DFT results

When the reaction AlH2(Cp)* → AlH2* + (Cp)* on Al-terminated Ni2Al3(10-11) is calculated with r²SCAN+rVV10//rev-vdW-DF2 (remark: this method puts whole depositions too far uphill; an adsorbate's ring lies on the surface, and has nearly left its metal), the reaction energy for separately adsorbed reactants and products is -0.31 eV.

We ran HSE06-D3(BJ)//r²SCAN+rVV10 on the ligand transfer Cl* + Hhfac → hfac* + HCl, which hands hfac to a top Hf atom (originally bonded to 4 O and 3 Cl) on chlorinated m-HfO2(-111) with 9.2 Cl/nm² (in-plane supercell area: 1.31 nm2) (remark: not checked against measurements; a far lower form of the product probably exists; includes the strain of a crowded layer) and found that its ΔE (separated reactants → separated products) is 0.44 eV, its energy change from the separated reactants to the products as adsorbed, desorption not included is 0.21 eV and its ΔE_des of the gaseous product is 0.23 eV.

When the reaction Al(CH3)2Cl2* → Al(CH3)Cl2* + CH3* on Al/Cu-terminated η2-CuAl(001) (axes b < c < a) is calculated with RPBE//rev-vdW-DF2 (remark: this method puts whole depositions too far uphill), the reaction energy for separately adsorbed reactants and products is -0.50 eV.

We ran r²SCAN on r²SCAN+rVV10 geometries on the reaction Zn-O + H2S → Zn-SH + H-O of one molecule with one Zn-O bond in a-InGaZnO4 (minimum over the sampled bonds of this type) (remark: the same calculation in r2SCAN+rVV10 missed its lab check on reaction energies; a learned potential made the glass; the search is unsure in glasses with a metal; the attacked bond doesn't fully break) and found that its energy change on reaction, starting from the free gas and the gas-free glass (negative when favoured) is 0.16 eV.

We ran PBE0-D3(BJ) on r²SCAN+rVV10 geometries on the reaction Si-OH + CH3OH → Si-OCH3 + H2O of one molecule with one Si-OH bond in SiO2 (amorphous, Si:OH = 6:1, model formula Si36O75H6) (at one Si–O–H site with a 115° angle, chosen for a low-energy product, scissile bond 1.62 Å, 4 O on the attacked Si, 1 H and 1 Si on the leaving O) (remark: the same calculation in r2SCAN+rVV10 missed its lab check on reaction energies; the glass is a bond-switching model) and found that its E(reacted glass) + E(gas-phase by-product) − E(pristine glass) − E(gas-phase reactant) is -0.17 eV.

When the decomposition of surface-bound HCOOH to surface-bound COOH and H on Rh(211) with 5.6 coadsorbed Cl atoms per nm² (periodic surface cell of 1.07 square nanometres) is calculated with optB88-vdW//rev-vdW-DF2 (remark: not checked against measurements; the layer rearranges into a higher form than its reference, and a lower one may exist), the reaction energy for separately adsorbed reactants and products is 0.00 eV.

We ran RPBE//rev-vdW-DF2 on the reaction Ir(MeCp)* → Ir* + (MeCp)* on Ir(100) (remark: this method puts whole depositions too far uphill) and found that its reaction energy for separately adsorbed reactants and products is 0.58 eV.

When the etch step H(g) → H (on the site's own Ge), with the surface's Ge-Si and Ge-Cl parted, and Si-Cl formed (the first reaction of H• near the Ge-Si back bond of (*Si)GeCl3; once the site has reacted with 2 Cl2) on Si0.5Ge0.5(100)-(2×1) surface, each dimer atom capped by one Cl (initial first coordination shell of one Ge: Cl at 2.17, 2.17, 2.17 Å and Si at 2.52 Å, in-plane cell area 1.22 nm²) is calculated with r²SCAN+rVV10 (remark: not checked against measurements; includes the strain of a crowded layer; one random arrangement of the alloy; the path was followed in a higher electronic state), the reaction energy from the separated reactants to the product is -1.67 eV.

We ran rev-vdW-DF2 on r²SCAN+rVV10 geometries on the reaction Sn-O + CH3OH → Sn-OCH3 + H-O of one molecule with one Sn-O bond in a-SnO2 (for cleavage of one 2.09 Å bond chosen for its low final-state energy, with attack on Sn bound to 6 O and the leaving O bridging 3 Sn at 106° and 124° to the cleaved bond) (remark: the same calculation in r2SCAN+rVV10 missed its lab check on reaction energies; a learned potential made the glass; other bonds change too; the search is unsure in glasses with a metal) and found that its energy change on reaction, starting from the free gas and the gas-free glass (negative when favoured) is 0.65 eV.

We ran PBE0-D3(BJ) on r²SCAN+rVV10 geometries on the reaction Ta-N + H2 → Ta-H + H-N of one molecule with one Ta-N bond in a-Ta3N5 (attack at the Ta of one TaN6 unit, on a typical 2.15 Å bond whose leaving N is shared by 4 Ta at 77°, 103° and 163° to it) (remark: the same calculation in r2SCAN+rVV10 missed its lab check on reaction energies; a learned potential made the glass; the search is unsure in glasses with a metal; the attacked bond doesn't fully break) and found that its energy change on reaction, starting from the free gas and the gas-free glass (negative when favoured) is 0.34 eV.

We ran rev-vdW-DF2//r²SCAN+rVV10 on the ligand transfer F* + BCl3 → Cl* + BFCl2, which hands Cl to a top Mg atom (originally bonded to 5 F; already with 1 Cl in place of as many F) on (110) facet of MgF2 (in-plane supercell area: 1.58 nm2) (remark: not checked against measurements; a state may be metastable) and found that its E_rxn for the most stable form of the surface found, isolated reactants to isolated products is -0.22 eV.

When the elementary step cyclo[CH2CH2CH2CHCH]* → cyclo[CH2CH2CHCHCH]* + H* on the Al/Ru-terminated RuAl(110) surface is calculated with r²SCAN+rVV10//rev-vdW-DF2 (remark: not checked against measurements; the slab's lower magnetic state isn't used), the reaction energy for separately adsorbed reactants and products is -0.43 eV.

We ran RPBE//rev-vdW-DF2 on the fragmentation of adsorbed CH2CHCH into C2H2 and CH2 adspecies on Al-terminated NiAl(100) (remark: not checked against measurements) and found that its reaction energy for separately adsorbed reactants and products is -0.39 eV.

When CH3CH(CH3)CH3* → CH3CH(CH2)CH3* + H* on D0₂₃-ZrAl3(110), Al-terminated is calculated with optB88-vdW//rev-vdW-DF2 (remark: not checked against measurements), the reaction energy for separately adsorbed reactants and products is 0.19 eV.

When bond cleavage in TaH3* yielding TaH2* + H* on ε-TaN(10-11) terminated by N atoms is calculated with RPBE//rev-vdW-DF2 (remark: this method puts whole depositions too far uphill), the reaction energy for separately adsorbed reactants and products is -0.15 eV.

When the reaction Ge-Se + HCl → Ge-Cl + H-Se of one molecule with one Ge-Se bond in a-GeSe2 (for one 2.4 Å Ge–Se bond selected for low product energy, attacked Ge coordinated by 4 Se, leaving Se by 2 Ge, Ge–Se–Ge angle 79°) is calculated with rev-vdW-DF2 on r²SCAN+rVV10 geometries (remark: the same calculation in r2SCAN+rVV10 missed its lab check on reaction energies; a learned potential made the glass), the energy change on reaction, starting from the free gas and the gas-free glass (negative when favoured) is -0.36 eV.